Simulation summary

TlClO3 (R3m) was studied in r²SCAN, where its highest polar longitudinal frequency equals 994 cm-1.

GaIr2Ta2Sb (I-42d) was studied in r²SCAN, where its highest polar longitudinal frequency equals 236 cm-1.

Within r²SCAN, Cs3AlGe2O7 (C2/c) is found to have a highest polar longitudinal frequency of 911 cm-1.

Within r2SCAN and r2SCAN+rVV10, InZnAgSe3 (Cm) is found to have a highest polar longitudinal frequency of 250 cm-1.

Within r2SCAN and r2SCAN+rVV10, AlCdAgTe3 (Cm) is found to have a highest polar longitudinal frequency of 346 cm-1.

Within r²SCAN, Ga2TiO5 (P21) is found to have a highest polar longitudinal frequency of 873 cm-1.

Bi2YO4Br (P4/mmm) was studied in r²SCAN, where its highest polar longitudinal frequency equals 542 cm-1.

Within r²SCAN, Nb2SrO6 (Pbam) is found to have a highest polar longitudinal frequency of 875 cm-1.

GaBe2CuTe4 (I-42m) was studied in r2SCAN and r2SCAN+rVV10, where its highest polar longitudinal frequency equals 482 cm-1.

Within r2SCAN and r2SCAN+rVV10, Rb2N3I (P4/mbm) is found to have a highest polar longitudinal frequency of 2129 cm-1.

Within r2SCAN and r2SCAN+rVV10, MgS2O6F2 (P-3) is found to have a highest polar longitudinal frequency of 1371 cm-1.

MoCuF6 (P-1) was studied in PBEsol+U, where its highest polar longitudinal frequency equals 665 cm-1.

Y2O2Te (I4/mmm) was studied in r²SCAN, where its highest polar longitudinal frequency equals 566 cm-1.

Sr2CoB2O6 (C2/m) was studied in PBEsol+U, where its highest polar longitudinal frequency equals 1362 cm-1.

Within r2SCAN and HSE06, Li3Gd(BO3)2 (P21/c) is found to have a highest polar longitudinal frequency of 1424 cm-1.

Within r²SCAN, Ag2PbGeS4 (Ama2) is found to have a highest polar longitudinal frequency of 401 cm-1.

Within r²SCAN, RhNa3H6 (Pnma) is found to have a highest polar longitudinal frequency of 2006 cm-1.

HoPO4 (I41/amd) was studied in r²SCAN, where its highest polar longitudinal frequency equals 1189 cm-1.

Within r2SCAN and r2SCAN+rVV10, TmOI (P4/nmm) is found to have a highest polar longitudinal frequency of 575 cm-1.

CoZnLa2O6 (R-3) was studied in r2SCAN+U and HSE06, where its highest polar longitudinal frequency equals 681 cm-1.

V2Mn2BaO8 (R-3) was studied in r2SCAN+U and HSE06, where its highest polar longitudinal frequency equals 969 cm-1.

Within r2SCAN+U, NiMgO3 (R-3) is found to have a highest polar longitudinal frequency of 709 cm-1.

Within r2SCAN+U and HSE06, 3R-CrCuO2 is found to have a highest polar longitudinal frequency of 771 cm-1.

Within r²SCAN, NdCsP4O12 (P21) is found to have a highest polar longitudinal frequency of 1350 cm-1.

Li4As2O7 (P-1) was studied in r²SCAN, where its highest polar longitudinal frequency equals 956 cm-1.

HgSrGeSe4 (Ama2) was studied in r2SCAN and r2SCAN+rVV10, where its highest polar longitudinal frequency equals 306 cm-1.

Within r2SCAN and r2SCAN+rVV10, Bi2Ba5O2 (P4/mmm) is found to have a highest polar longitudinal frequency of 302 cm-1.

Within r2SCAN and r2SCAN+rVV10, CaRbAs (P4/nmm) is found to have a highest polar longitudinal frequency of 234 cm-1.

Within r2SCAN+U+rVV10 and HSE06, NH4VO(PO4)·H2O (P21) is found to have a highest polar longitudinal frequency of 3549 cm-1.

Within r2SCAN+rVV10 and PBEsol+U, NiPSe3 (C2/m) is found to have a highest polar longitudinal frequency of 446 cm-1.

Ta3In2Cl9 (C2/m) was studied in r2SCAN and r2SCAN+rVV10, where its highest polar longitudinal frequency equals 330 cm-1.

Ba2Ag2SeS2 (C2/m) was studied in r2SCAN and r2SCAN+rVV10, where its highest polar longitudinal frequency equals 277 cm-1.